DFT results

Within rev-vdW-DF2, Si₂Sb₂TeS₅ (space group P1, #1) is found to have a volume of 24.9 Å³/atom.